HSE06 run on K2MgH4 (I4/mmm) finished: calculated Eg^dir = 4.95 eV
r²SCAN run on tetragonal Ge2HgSm2 (P4/mbm) (remark: 4f moments left out) finished: net magnetization = 0.00 μB/atom
r²SCAN run on BiTcO4 (Cmcm) finished: net magnetization = 0.00 μB/atom
r²SCAN run on rhombohedral InLi2Mg2 (R-3m) finished: solar absorptance of a flat surface = 28 %, plasmonic quality factor −ε1/ε2 at 250 nm = 2.68, reflectivity at 250 nm = 77 %, daylight transmittance at a film thickness of 10 nm = 16 %
r²SCAN run on cubic PdSSn (P213) finished: density = 7.27 g/cm³, cohesive energy (E_coh) = 3.98 eV/atom
r2SCAN+rVV10 run on monoclinic Cu2Se3Si (Cc) finished: ε(0) = 12.1
r²SCAN run on monoclinic HfLi2Rb2Se4 (C2/m) finished: fraction of the phonon thermal conductivity carried by interband tunneling at room temperature (r2SCAN BTE) = 8 %, lattice thermal conductivity anisotropy ratio κ_max/κ_min at room temperature (BTE, r2SCAN) = 2.34, minimum over directions of the lattice thermal conductivity κl at room temperature from r2SCAN Boltzmann transport = 0.98 W/mK, mean relative spectral width of the phonon modes at room temperature from Boltzmann transport theory at the r²SCAN level = 2.7 %, phonon thermal conductivity κph in the direction where it is highest, from the Boltzmann equation with r2SCAN at room temperature = 2.29 W/mK, mean free path above which phonons carry half of the heat at room temperature (Boltzmann transport, r²SCAN) = 17.1 nm
r²SCAN run on triclinic B4CaO12Ta2 (P-1) finished: net magnetization = 0.00 μB/atom
r²SCAN run on CsAg3S2 (C2/m) finished: density = 5.89 g/cm³, E_compound − E_competing phases = 21 meV/atom, cohesive energy (E_coh) = 3.04 eV/atom
r2SCAN+rVV10 run on cubic GeK4Se4 (P-43n) finished: volume = 31.9 A^3/atom
r²SCAN run on rhombohedral AlCLa3 (R3m) finished: density = 5.33 g/cm³, E_compound − E_competing phases = 31 meV/atom, cohesive energy (E_coh) = 4.89 eV/atom, total DOS at the Fermi energy = 0.43 per eV per atom
optB86b-vdW run on rhombohedral Mg4Sb2SrTe2 (R-3m) finished: net magnetization = 0.00 μB/atom